DFT results

compound  case  method  remark  eff. coordination no., cation layer 1 from the positive-polarization side  eff. coordination no., cation layer 2 from the positive-polarization side  eff. coordination no., cation layer 3 from the positive-polarization side  eff. coordination no., cation layer 4 from the positive-polarization side  eff. coordination no., cation layer 5 from the positive-polarization side
unsupported 5-cation-layer (111) slab cleaved from ferroelectric o-Hf₀.₅Zr₀.₅O₂ (Pca21)  polar axis: c, cation order: alternating Hf/Zr planes, cell: 1×2 (91 Å²), adsorbates per cell: 1 OH⁻ (positive face) and 1 H⁺ (negative face)  r2SCAN+rVV10  not checked against measurements  5.8  6.7  6.8  6.7  5.8